Computed values

Task: estimate the PBEsol ΔSCF on r2SCAN+rVV10 geometries result for an O atom (bonded to H and C) of intact adsorbed CF3COOH on clean Ge(100)-p(2×2) with buckled dimers (adsorbed at an areal density of 0.78/nm²) (remark: not checked against measurements).
Answer: core-level O 1s binding-energy shift (relative to O bonded to H and C in gaseous CF3COOH) -3.90 eV

Q: What does ωB97M-V/SMD//B3LYP-D4 give for TS2 for the aqueous H2O2 oxidation of the Si-Ge bond in the Si(GeH3)(SiH3)(OH)-GeH3 cluster model of SiGe (3 further explicit waters, etchant at 1 mol/L, multistep oxidation; at this point: Ge-O forms, Si-Ge breaks, O-O breaks and 4 H transfers)?
A: The Si-Ge Wiberg bond order (bond to the leaving group) is 0.64, the intrinsic atomic orbital charge on the central Si is 0.83 e and the intrinsic atomic orbital charge on the leaving Ge is 0.03 e.

Q: What does rev-vdW-DF2//r2SCAN+rVV10 give for the removal of one surface atom as H2O(g) on α-quartz SiO2(10-10) with 7.6 vicinal silanols per nm², after adsorbing 3.1 HCl per nm² (surface area of 1.31 nm² per cell) (remark: not checked against measurements; an upper bound)?
A: The removal energy (at the easiest site found, with any ligands taken from the surface) is 0.93 eV.

Q: What does r²SCAN give for an In atom (bonded to 5 O; 3.64 Å from the defect) at an O vacancy holding two H (charge +2; as one H on metal and a hydroxyl; the missing O was bonded to 2 Ga and 1 Zn; nearest metals Ga at 1.6 Å, Zn at 2.7 Å, Ga at 2.8 Å, Ga at 2.8 Å and Ga at 3.1 Å) in amorphous In-Ga-Zn oxide (In:Ga:Zn = 1:2:1) (remark: not checked against measurements; a learned potential made the glass; without the cell's charged background, about 0.2 eV higher per unit of positive charge; with the core hole its sign may differ)?
A: The initial-state In 1s binding-energy shift (relative to its element's mean in the defect-free film) is -0.33 eV and the initial-state In 1s binding-energy shift (relative to the same atom without the defect) is 0.09 eV.

Task: estimate the PBE0-D3(BJ)/SMD//B3LYP-D4 result for the wet-etch step in which aqueous HF2⁻ and NH4⁺ together break the Ge-Si bond of the SiGe model GeH(OH)2-SiH3 (associative mechanism, 3 additional explicit waters, preformed etchant complex at 1 mol/L) (remark: this method missed its lab check; the change with temperature is unreliable; ωB97M-V's barriers for Ge and SiGe are far above those from measured etch rates).
Answer: log10 of the Eyring rate per bond in s⁻¹ (80 °C, 1 mol/L of preassociated etchant) -10.4

Task: estimate the HSE06 result for Ru(i) in ordered In0.5Al0.5P (P-4m2, tetragonal) (remark: a lower state may be missing; this method missed its lab check).
Answer: highest stable charge 2 e

Task: estimate the r²SCAN result for Ga on Hf's site near the interface of amorphous HfO2 on amorphous In3GaZn2O8 (5.8 Å into the amorphous HfO2 from interface 1, at a site bonded to 6 O) (remark: one site in one model; involves a charge at which the stack's own anions bond to each other; the same calculation in HSE06 missed its lab check).
Answer: effective correlation energy U (charge 0) -0.65 eV

Q: What does r2SCAN+rVV10 give for a shorted capacitor of wurtzite Al0.75Y0.25N (0001) between Hf(0001) electrodes (8 cation planes thick, ordered alloy with zigzag chains of the rarer cation, hcp Hf strained to fit the film, single domain, planes counted from the interface that the polarization points away from) (remark: not checked against measurements; the electrode is strained by up to 5.0%; an interface reacted)?
A: The out-of-plane polar cation-anion offset in cation plane 7 is 0.59 Å and the out-of-plane polar cation-anion offset in cation plane 8 is 0.01 Å.

Task: estimate the HSE06+D3(BJ) result for a near-interface V_S–F defect in an a-SiO2/ML MoS2 stack (d = 1.5 Å from interface 1 into ML MoS2) (remark: one site in one model; a broken-symmetry spin state; includes a wider rearrangement of the stack; not checked against measurements).
Answer: binding energy (positive if bound) relative to interstitial F 0.3 Å into the amorphous SiO2 (Fermi level at the CBM of monolayer MoS2) -0.05 eV

Task: estimate the r2SCAN ΔSCF on r2SCAN+rVV10 geometries result for an O atom (bonded to C; one of 2 alike) of intact adsorbed Co(CO)3(NO) on Ir(111)-(2×2) with 0.25 ML of O in fcc sites (adsorbed at an areal density of 0.98/nm²) (remark: its lab check passed, but had no case like this; partly dissociated, with a bond stretched by over 18%; at best metastable, as a reacted form is lower).
Answer: core-level O 1s binding energy (from the Fermi level, calibrated to one measured line) 532.52 eV

Q: What does PBEsol give for the band of the up-and-down vibration of H bonded to three Rh (one mode per cell) at the reacting site before the step OMe* + H* → MeOH (earlier: MeOH dissociates at a bond to H) on bare Rh(111) (1.0 nm² cell) (remark: such values missed their lab check in r2SCAN+rVV10)?
A: The harmonic wavenumber is 1149 cm-1.

Q: What does r2SCAN+rVV10 give for the reaction SiH2Cl* + H* → SiH2* + HCl(g) (elimination from an adsorbed fragment; the group's Cl leaves with the other site's H, and its Si atom bonds to that site) at an atom of a step's edge and a top atom bonded to it (C-SiH2Cl and Si-H) on otherwise H-passivated 4H-SiC(0001) surface with bilayer-high steps (A = 2.62 nm² per surface cell) (remark: not checked against measurements; the reference surface relaxed to a lower form)?
A: The activation barrier is 2.84 eV.

Task: estimate the LAK on r2SCAN geometries result for a Ga atom (bonded to 5 O; 3.74 Å from the defect) at an O vacancy with one H 3.2 Å away (charge -1; as H on metal; the missing O was bonded to 3 In and 1 Ga; the metals nearest to the vacant site are Ga at 1.7 Å, In at 1.8 Å, In at 2.5 Å, Ga at 3.6 Å and Ga at 3.7 Å) in amorphous indium-gallium oxide (1:1 In:Ga) (remark: such values missed their lab check; a learned potential made the glass; metals trap two of the electrons, and in HSE06 such forms are almost never as stable as charge +1).
Answer: quadrupole coupling C_Q of ⁷¹Ga 12.7 MHz

Q: What does r2SCAN on r2SCAN+rVV10 geometries give for a surface Si atom (bonded to 3 N, and to O of the adsorbate; 0.2 Å below the adsorbate-free surface's top heavy atom) beside reacted AlMe2(OiPr) (split into Al (on N), 2 × CH3 (on Si) and C3H7O (on Si)) on bare β-Si3N4 (0001) surface (adsorbed at an areal density of 0.67/nm²) (remark: the surface is metastable, as it has a lower form; other products may be lower)?
A: The Bader charge of Si (ground state) is 3.10 e and the Bader charge of Si (with the core hole, counting its charge) is 3.07 e.

Task: estimate the harmonic transition-state theory on RPBE//rev-vdW-DF2 result for the CH3NC(CH2)N* → CH3NC(CH)N* + H* step on the (101) face of Al/Cu-terminated θ-CuAl2.
Answer: log10 of the forward rate constant in s⁻¹ (200 °C) 3.4, log10 of the forward rate constant in s⁻¹ (300 °C) 5.2, log10 of the forward rate constant in s⁻¹ (400 °C) 6.4 and log10 of the backward rate constant in s⁻¹ (300 °C, per site at unit coverages) 3.1

Task: estimate the LAK on r2SCAN geometries result for Tl-doped SiGe (F-43m, 3.7×10²⁰ cm⁻³, 1.56% of Si sites substituted) (ordered alloy, neutral dopants in a periodic supercell, undoped r2SCAN lattice parameters, without SOC) (remark: not checked against measurements).
Answer: shift on doping of the lowest level into which the valence band edge splits -0.353 eV, spectral weight of the lowest level into which the valence band edge splits 25 %, shift on doping of the second-lowest level into which the valence band edge splits 0.181 eV and spectral weight of the second-lowest level into which the valence band edge splits 74 %